ZrGeO4 (I41/a) was studied in G0W0 from r2SCAN, where its lowest direct QP gap from one-shot GW starting from r2SCAN equals 6.48 eV and its energy difference between the lowest direct and fundamental quasiparticle gaps (G₀W₀, r²SCAN starting point) equals 0.15 eV.